Relaxed structures from a DFT study of MgZnO2 (Pmc21) with Sb on 12.5% of the Mg sites (2.6×10²¹ cm⁻³); ordered alloy, periodic array of neutral dopants, at the undoped r2SCAN lattice

They can include metastable forms, forms that only their symmetry keeps from distorting, and reference structures, such as a clean host or a free molecule. Many lattices were held, and may come from another functional.

A doped cell (7 Mg, 16 O, 1 Sb and 8 Zn atoms), relaxed in r2SCAN on the undoped crystal's lattice:
32
Lattice="0 -5.614 5.1527 0 5.614 5.1527 -6.5291 0 -5.1527" pbc="T T T"
O -4.833 -1.916 -1.975
Zn -4.816 -1.908 -0.005
Mg -3.19 0.951 -0.018
Zn -4.883 3.806 -0.023
O -4.777 1.939 0.423
O -3.267 -0.892 0.619
O -4.982 -3.78 0.756
O -1.547 1.834 0.756
O 0 -0.94 0.873
Zn -1.694 -3.724 2.42
Zn -4.835 1.89 2.42
Mg -3.282 -0.947 2.579
Mg -3.247 4.667 2.579
Zn -4.918 -3.744 2.802
Zn -1.612 1.869 2.802
Mg 0 -0.973 2.895
O -4.946 -1.8 3.146
O -1.583 3.814 3.146
O -3.231 -4.698 3.174
O -1.696 -1.916 3.178
O -3.298 0.916 3.174
O 0 0.923 3.345
Sb 0 -4.799 4.971
Zn -1.713 -1.908 5.148
Mg -3.339 0.951 5.135
Zn -1.646 3.806 5.13
Mg 0 0.98 5.361
O 0 -1.04 5.509
O -1.752 1.939 5.576
O -3.262 -0.892 5.772
O 0 0.933 7.424
Mg 0 -1.01 7.484

A doped cell (7 Mg, 16 O, 1 Sb and 8 Zn atoms, net moment 1 μB), relaxed in r2SCAN on the undoped crystal's lattice:
32
Lattice="0 -5.614 5.1527 0 5.614 5.1527 -6.5291 0 -5.1527" pbc="T T T"
O -4.816 -1.874 -1.982
Zn -4.848 -1.935 -0.01
Mg -3.249 0.916 -0.015
Zn -4.947 3.839 -0.013
O -4.801 1.942 0.42
O -3.281 -0.928 0.599
O -4.873 -3.83 0.773
O -1.656 1.784 0.773
Zn -1.688 -3.666 2.403
Zn -4.841 1.948 2.403
Mg -3.302 -0.941 2.561
Mg -3.227 4.673 2.561
Zn -4.909 -3.769 2.808
Mg 0 -0.97 2.814
Zn -1.62 1.845 2.808
O -4.93 -1.833 3.146
O -1.599 3.781 3.146
O -3.191 -4.694 3.18
O -1.713 -1.874 3.171
O -3.339 0.92 3.18
O 0 0.909 3.353
Sb 0 -4.514 4.875
Zn -1.681 -1.935 5.142
Mg -3.28 0.916 5.137
Zn -1.582 3.839 5.14
Mg 0 0.96 5.375
O 0 -1.049 5.596
O -1.728 1.942 5.572
O -3.248 -0.928 5.752
O 0 4.664 5.999
O 0 0.943 7.464
Mg 0 -1 7.57
